Q: What does LAK on r²SCAN geometries give for an O atom (bonded to 2 In and 2 Zn; 3.37 Å from the defect) at an O vacancy holding two H (charge +2; as one H on metal and a hydroxyl; the missing O was bonded to 4 Zn; nearest metals Zn at 1.9 Å, Zn at 2.0 Å, Zn at 2.2 Å, Zn at 2.4 Å and Zn at 2.7 Å) in amorphous indium zinc oxide with an atomic In:Zn ratio of 1:5 (remark: such values missed their lab check; a learned potential made the glass)?
A: The electric quadrupole coupling constant C_Q of the O-17 nucleus is -2.21 MHz.

Q: What does LAK on r²SCAN geometries give for an O atom (neighbours Ga at 1.86 Å (which has 4 O), Zn at 2.15 Å (5 O), In at 2.19 Å (5 O), In at 2.23 Å (6 O); 3.33 Å from the defect) at an O vacancy (charge 0; the missing O was bonded to 2 In and 2 Ga; nearest metals Ga at 1.7 Å, In at 1.9 Å, Ga at 2.6 Å, In at 2.7 Å and Ga at 3.6 Å) in amorphous oxide with a metal composition of In:Ga:Zn = 2:3:1 (remark: such values missed their lab check; a learned potential made the glass)?
A: The electric quadrupole coupling constant C_Q of the O-17 nucleus is -2.74 MHz and the quadrupole asymmetry parameter η is 0.31.

Q: What does DFT (r2SCAN) give for an O atom (bonded to 3 In; 3.83 Å from the defect) at two interstitial H from a split H2 (charge 0; as one H on metal and a hydroxyl; the metals nearest to either H are In at 1.9 Å, In at 2.1 Å, In at 2.6 Å, In at 2.6 Å and In at 3.1 Å) in a-In₂O₃ (remark: such values missed their lab check; a learned potential made the glass; includes a lasting rearrangement of the glass)?
A: The electric quadrupole coupling constant C_Q of the O-17 nucleus is 2.89 MHz and the quadrupole asymmetry parameter η is 0.39.

Q: What does DFT (r2SCAN) give for an O atom (bonded to 2 In and 2 Ga; 3.93 Å from the defect) at interstitial H (charge -1; as a hydroxyl; nearest metals Zn at 2.4 Å, Zn at 2.5 Å, In at 2.7 Å, In at 2.9 Å and In at 3.0 Å) in amorphous In-Ga-Zn oxide (In:Ga:Zn = 2:1:2) (remark: such values missed their lab check; a learned potential made the glass; it may ionize in a larger cell; metals trap two of the electrons, and in HSE06 such forms are almost never as stable as charge +1; includes a lasting rearrangement of the glass)?
A: The electric quadrupole coupling constant C_Q of the O-17 nucleus is -3.68 MHz and the quadrupole asymmetry parameter η is 0.76.

Task: estimate the LAK on r²SCAN geometries result for an O atom (bonded to 2 In and 2 Zn; 3.38 Å from the defect) at an O vacancy with one H 3.9 Å away (charge -1; as H on metal; the missing O was bonded to 2 In and 1 Zn; the metals nearest to the vacant site are Ga at 1.1 Å, Zn at 1.8 Å, Zn at 2.0 Å, In at 3.3 Å and Zn at 3.4 Å) in amorphous oxide with a metal composition of In:Ga:Zn = 3:1:1 (remark: such values missed their lab check; a learned potential made the glass; it may ionize in a larger cell; metals trap two of the electrons, and in HSE06 such forms are almost never as stable as charge +1).
Answer: electric quadrupole coupling constant C_Q of the O-17 nucleus 2.38 MHz

Q: What does LAK on r²SCAN geometries give for an O atom (bonded to 3 Ga; to 2 Ga and 1 Zn without the defect; 2.73 Å from the defect) at interstitial H (charge -1; as H on metal; nearest metals Ga at 1.8 Å, In at 1.9 Å, Ga at 2.2 Å, Ga at 3.2 Å and Ga at 3.3 Å) in amorphous oxide with a metal composition of In:Ga:Zn = 1:4:1 (remark: such values missed their lab check; a learned potential made the glass; usually not the lowest form at this charge; includes a lasting rearrangement of the glass)?
A: The electric quadrupole coupling constant C_Q of the O-17 nucleus is 4.94 MHz.

Q: What does r²SCAN with semicore states give for an O atom (bonded to 3 Ga at 1.85 to 1.93 Å) in amorphous indium gallium oxide with an atomic In:Ga ratio of 1:5 (quenched, defect-free, sample ID 4) (remark: such values missed their lab check; a learned potential made the glass)?
A: The electric quadrupole coupling constant C_Q of the O-17 nucleus is 6.90 MHz.

Task: estimate the HSE06 on r²SCAN geometries result for an O atom (bonded to 1 In, 1 Ga and 1 Zn; 3.34 Å from the defect) at an O vacancy (charge 0; the missing O was bonded to 1 In and 2 Zn; nearest metals Zn at 1.2 Å, In at 1.8 Å, Zn at 2.5 Å, Zn at 3.3 Å and Zn at 3.3 Å) in amorphous In-Ga-Zn oxide (In:Ga:Zn = 2:1:3) (remark: such values missed their lab check; a learned potential made the glass).
Answer: electric quadrupole coupling constant C_Q of the O-17 nucleus 4.62 MHz

Task: estimate the LAK on r²SCAN geometries result for an O atom (bonded to 3 In at 2.07 to 2.24 Å) in amorphous indium gallium oxide with an atomic In:Ga ratio of 2:1 (quenched, defect-free, sample ID 8) (remark: such values missed their lab check; a learned potential made the glass).
Answer: electric quadrupole coupling constant C_Q of the O-17 nucleus -3.76 MHz

Task: estimate the DFT (r2SCAN) result for an O atom (bonded to 1 In and 2 Ga; 2.88 Å from the defect) at an O vacancy (charge +2; the missing O was bonded to 3 Ga; nearest metals Ga at 1.9 Å, Ga at 2.1 Å, Ga at 2.4 Å, Ga at 3.3 Å and Ga at 3.3 Å) in amorphous In-Ga-Zn oxide (In:Ga:Zn = 1:3:2) (remark: such values missed their lab check; a learned potential made the glass; includes a lasting rearrangement of the glass).
Answer: electric quadrupole coupling constant C_Q of the O-17 nucleus 4.69 MHz and quadrupole asymmetry parameter η 0.66

Task: estimate the LAK on r²SCAN geometries result for an O atom (bonded to 1 In and 4 Zn at 1.96 to 2.46 Å) in amorphous indium zinc oxide with an atomic In:Zn ratio of 1:2 (quenched, defect-free, sample ID 3) (remark: such values missed their lab check; a learned potential made the glass).
Answer: electric quadrupole coupling constant C_Q of the O-17 nucleus 1.16 MHz

Task: estimate the HSE06 on r²SCAN geometries result for an O atom (bonded to 3 In and 1 Ga; 2.87 Å from the defect) at an O vacancy holding one H (charge +1; as H on metal; the missing O was bonded to 1 In and 2 Ga; nearest metals Ga at 1.6 Å, In at 2.2 Å, Ga at 2.8 Å, In at 3.4 Å and Ga at 3.6 Å) in amorphous indium gallium oxide with an atomic In:Ga ratio of 1:1 (remark: such values missed their lab check; a learned potential made the glass; includes a lasting rearrangement of the glass).
Answer: electric quadrupole coupling constant C_Q of the O-17 nucleus -3.07 MHz

Task: estimate the HSE06 on r²SCAN geometries result for an O atom (bonded to 3 In and 1 Ga; 3.48 Å from the defect) at an O vacancy with one H 2.7 Å away (charge -1; as H on metal; the missing O was bonded to 1 In and 2 Ga; the metals nearest to the vacant site are Ga at 0.8 Å, In at 2.3 Å, Ga at 2.8 Å, Ga at 3.2 Å and Ga at 3.5 Å) in amorphous indium gallium oxide with an atomic In:Ga ratio of 1:2 (remark: such values missed their lab check; a learned potential made the glass; metals trap two of the electrons, and in HSE06 such forms are almost never as stable as charge +1).
Answer: electric quadrupole coupling constant C_Q of the O-17 nucleus 2.23 MHz

Q: What does LAK on r²SCAN geometries give for an O atom (bonded to 1 Ga and 2 Zn at 1.85 to 1.94 Å) in amorphous gallium zinc oxide with an atomic Ga:Zn ratio of 2:1 (quenched, defect-free, sample ID 8) (remark: such values missed their lab check; a learned potential made the glass)?
A: The electric quadrupole coupling constant C_Q of the O-17 nucleus is 4.66 MHz.

Task: estimate the LAK on r²SCAN geometries result for an O atom (bonded to 4 In; 3.08 Å from the defect) at interstitial H (charge -1; as a hydroxyl; nearest metals Zn at 2.5 Å, In at 2.6 Å, In at 2.9 Å, In at 2.9 Å and In at 3.0 Å) in amorphous indium zinc oxide with an atomic In:Zn ratio of 5:1 (remark: such values missed their lab check; a learned potential made the glass; it may ionize in a larger cell; metals trap two of the electrons, and in HSE06 such forms are almost never as stable as charge +1).
Answer: electric quadrupole coupling constant C_Q of the O-17 nucleus 1.66 MHz

Q: What does LAK on r²SCAN geometries give for an O atom (bonded to 2 In and 1 Ga; 3.38 Å from the defect) at an O vacancy with one H 4.6 Å away (charge +1; as H on metal; the missing O was bonded to 1 In and 3 Zn; the metals nearest to the vacant site are Zn at 1.9 Å, Zn at 2.3 Å, In at 2.6 Å, Zn at 2.9 Å and Ga at 3.2 Å) in a-InGaZnO₄ (cooling rate 270 K/ps) (remark: such values missed their lab check; a learned potential made the glass; includes a lasting rearrangement of the glass)?
A: The electric quadrupole coupling constant C_Q of the O-17 nucleus is 1.99 MHz.

Q: What does LAK on r²SCAN geometries give for an O atom (neighbours Zn at 1.88 Å (which has 4 O), In at 2.05 Å (5 O), In at 2.09 Å (6 O); 3.1 Å from the defect) at interstitial H (charge -1; as H on metal; nearest metals In at 1.8 Å, In at 2.0 Å, Zn at 2.5 Å, Zn at 2.7 Å and In at 2.9 Å) in amorphous oxide with a metal composition of In:Ga:Zn = 5:1:3 (remark: such values missed their lab check; a learned potential made the glass; usually not the lowest form at this charge)?
A: The electric quadrupole coupling constant C_Q of the O-17 nucleus is 3.90 MHz and the quadrupole asymmetry parameter η is 0.54.

Task: estimate the HSE06 on r²SCAN geometries result for an O atom (bonded to 2 Ga and 1 Zn; 3.16 Å from the defect) at interstitial H (charge +1; as a hydroxyl; nearest metals Ga at 2.4 Å, Ga at 2.4 Å, Ga at 2.5 Å, Ga at 2.9 Å and Zn at 3.1 Å) in amorphous gallium zinc oxide with an atomic Ga:Zn ratio of 5:1 (remark: such values missed their lab check; a learned potential made the glass).
Answer: electric quadrupole coupling constant C_Q of the O-17 nucleus 5.47 MHz

Q: What does HSE06 on r²SCAN geometries give for an O atom (bonded to 2 In and 1 Ga; 3.72 Å from the defect) at interstitial H (charge -1; as a hydroxyl; nearest metals Ga at 2.2 Å, Zn at 2.4 Å, Zn at 2.5 Å, Ga at 2.5 Å and Zn at 2.6 Å) in amorphous oxide with a metal composition of In:Ga:Zn = 1:2:1 (remark: such values missed their lab check; a learned potential made the glass; metals trap two of the electrons, and in HSE06 such forms are almost never as stable as charge +1; includes a lasting rearrangement of the glass)?
A: The electric quadrupole coupling constant C_Q of the O-17 nucleus is 5.33 MHz.

Task: estimate the LAK on r²SCAN geometries result for an O atom (bonded to 2 In and 1 Ga; 3.62 Å from the defect) at interstitial H (charge -1; as a hydroxyl; nearest metals Ga at 2.4 Å, In at 2.7 Å, Ga at 2.8 Å, Ga at 3.0 Å and Ga at 3.0 Å) in amorphous oxide with a metal composition of In:Ga:Zn = 3:2:1 (remark: such values missed their lab check; a learned potential made the glass; metals trap two of the electrons, and in HSE06 such forms are almost never as stable as charge +1).
Answer: electric quadrupole coupling constant C_Q of the O-17 nucleus 4.94 MHz

Q: What does LAK on r²SCAN geometries give for an O atom (bonded to 3 In; 2.88 Å from the defect) at an O vacancy holding one H (charge +1; as H on metal; the missing O was bonded to 1 In and 3 Zn; nearest metals Zn at 2.0 Å, In at 2.2 Å, Zn at 2.3 Å, In at 3.0 Å and Zn at 3.1 Å) in amorphous indium zinc oxide with an atomic In:Zn ratio of 1:1 (remark: such values missed their lab check; a learned potential made the glass; includes a lasting rearrangement of the glass)?
A: The electric quadrupole coupling constant C_Q of the O-17 nucleus is 2.36 MHz.

Q: What does HSE06 on r²SCAN geometries give for an O atom (bonded to 2 In and 2 Zn; 2.58 Å from the defect) at an O vacancy holding one H (charge -1; as H on metal; the missing O was bonded to 3 In and 1 Zn; nearest metals In at 1.8 Å, In at 2.1 Å, Zn at 2.2 Å, In at 2.3 Å and Ga at 3.2 Å) in amorphous oxide with a metal composition of In:Ga:Zn = 2:1:1 (remark: such values missed their lab check; a learned potential made the glass; it may ionize in a larger cell; metals trap two of the electrons, and in HSE06 such forms are almost never as stable as charge +1)?
A: The electric quadrupole coupling constant C_Q of the O-17 nucleus is -2.84 MHz.

Q: What does DFT (r2SCAN) give for an O atom (bonded to 3 Ga; 2.70 Å from the defect) at an O vacancy holding one H (charge +1; as H on metal; the missing O was bonded to 3 Ga; nearest metals Ga at 1.8 Å, Ga at 2.2 Å, Ga at 2.3 Å, Ga at 3.1 Å and Ga at 3.6 Å) in a-Ga₂O₃ (remark: such values missed their lab check; a learned potential made the glass)?
A: The electric quadrupole coupling constant C_Q of the O-17 nucleus is 4.68 MHz and the quadrupole asymmetry parameter η is 0.35.

Q: What does HSE06 on r²SCAN geometries give for an O atom (bonded to 2 Ga and 1 Zn; 4.00 Å from the defect) at an O vacancy holding one H (charge +1; as H on metal; the missing O was bonded to 1 Ga and 3 Zn; nearest metals Zn at 1.6 Å, Ga at 2.3 Å, Zn at 2.5 Å, Ga at 3.0 Å and Zn at 3.2 Å) in amorphous oxide with a metal composition of In:Ga:Zn = 1:3:6 (remark: such values missed their lab check; a learned potential made the glass)?
A: The electric quadrupole coupling constant C_Q of the O-17 nucleus is 5.49 MHz.

Task: estimate the LAK on r²SCAN geometries result for an O atom (bonded to 3 In and 1 Zn; 2.71 Å from the defect) at an O vacancy holding two H (charge +2; as one H on metal and a hydroxyl; the missing O was bonded to 4 In; nearest metals In at 1.9 Å, In at 2.0 Å, In at 2.4 Å, In at 2.6 Å and In at 3.3 Å) in amorphous indium zinc oxide with an atomic In:Zn ratio of 2:1 (remark: such values missed their lab check; a learned potential made the glass; includes a lasting rearrangement of the glass).
Answer: electric quadrupole coupling constant C_Q of the O-17 nucleus 1.51 MHz

Q: What does LAK on r²SCAN geometries give for an O atom (bonded to 1 In and 3 Zn; 2.86 Å from the defect) at an O vacancy holding one H (charge +1; as H on metal; the missing O was bonded to 1 In and 3 Zn; nearest metals Zn at 1.8 Å, In at 2.1 Å, Zn at 2.5 Å, Zn at 2.6 Å and Zn at 2.9 Å) in amorphous indium zinc oxide with an atomic In:Zn ratio of 1:3 (remark: such values missed their lab check; a learned potential made the glass)?
A: The electric quadrupole coupling constant C_Q of the O-17 nucleus is 3.20 MHz.

Task: estimate the LAK on r²SCAN geometries result for an O atom (neighbours In at 2.02 Å (which has 4 O), In at 2.12 Å (5 O), In at 2.13 Å (6 O); 3.0 Å from the defect) at an O vacancy holding one H (charge +1; as H on metal; the missing O was bonded to 3 In and 1 Ga; nearest metals In at 2.0 Å, In at 2.4 Å, Ga at 2.5 Å, In at 2.6 Å and In at 2.8 Å) in amorphous indium gallium oxide with an atomic In:Ga ratio of 3:1 (remark: such values missed their lab check; a learned potential made the glass; includes a lasting rearrangement of the glass).
Answer: electric quadrupole coupling constant C_Q of the O-17 nucleus 2.83 MHz and quadrupole asymmetry parameter η 0.73

Q: What does DFT (r2SCAN) give for an O atom (bonded to 1 Ga and 3 Zn; 3.07 Å from the defect) at an O vacancy holding one H (charge -1; as H on metal; the missing O was bonded to 3 Ga; nearest metals Ga at 1.5 Å, Ga at 1.9 Å, Ga at 2.0 Å, Zn at 2.5 Å and Zn at 3.4 Å) in amorphous gallium zinc oxide with an atomic Ga:Zn ratio of 1:2 (remark: such values missed their lab check; a learned potential made the glass; it may ionize in a larger cell; metals trap two of the electrons, and in HSE06 such forms are almost never as stable as charge +1)?
A: The electric quadrupole coupling constant C_Q of the O-17 nucleus is -3.82 MHz and the quadrupole asymmetry parameter η is 0.20.

Q: What does LAK on r²SCAN geometries give for an O atom (bonded to 1 In, 1 Ga and 1 Zn; 3.15 Å from the defect) at an O vacancy (charge +2; the missing O was bonded to 2 In and 2 Zn; nearest metals Zn at 2.2 Å, Zn at 2.2 Å, Ga at 2.7 Å, In at 2.8 Å and In at 2.9 Å) in amorphous oxide with a metal composition of In:Ga:Zn = 1:1:4 (remark: such values missed their lab check; a learned potential made the glass)?
A: The electric quadrupole coupling constant C_Q of the O-17 nucleus is 3.09 MHz.

Q: What does DFT (r2SCAN) give for an O atom (bonded to 3 In and 1 Zn; 3.17 Å from the defect) at an O vacancy (charge +2; the missing O was bonded to 2 In and 1 Zn; nearest metals Zn at 1.9 Å, In at 2.2 Å, In at 2.3 Å, In at 3.2 Å and In at 3.5 Å) in amorphous oxide with a metal composition of In:Ga:Zn = 10:1:1 (remark: such values missed their lab check; a learned potential made the glass)?
A: The electric quadrupole coupling constant C_Q of the O-17 nucleus is -3.62 MHz and the quadrupole asymmetry parameter η is 0.72.